DFT results

formula  space group  method  result
Nb3Ru4Al  I4/mmm, tetragonal  SevenNet-0 (machine-learned potential)  G_Hill 29.70 GPa; modulus of elasticity (Hill average) 85.06 GPa; c11 260.9 GPa; c12 179.9 GPa; c13 190.8 GPa; c33 231.9 GPa
SrGa2O4  Pnma, orthorhombic  MACE-MPA-0 (machine-learned potential)  G_Hill 70.33 GPa; modulus of elasticity (Hill average) 181.9 GPa; νH 0.293; longitudinal sound speed in the polycrystalline material 6.301 km s⁻¹; polycrystalline transverse sound velocity 3.409 km s⁻¹; Debye characteristic temperature from elastic data 503.1 K
CdInAsS  R3m, rhombohedral  PET-MAD-S 1.6 (machine-learned potential)  G_Hill 20.13 GPa; modulus of elasticity (Hill average) 53.96 GPa; c11 88.76 GPa; c12 42.15 GPa; c13 37.44 GPa; c33 95.86 GPa
SnSi3  Fmm2, orthorhombic  PBEsol  G_Hill 35.27 GPa; modulus of elasticity (Hill average) 90.45 GPa; νH 0.282; Vickers hardness (empirical model) 5.326 GPa; longitudinal sound speed in the polycrystalline material 5.818 km s⁻¹; polycrystalline transverse sound velocity 3.205 km s⁻¹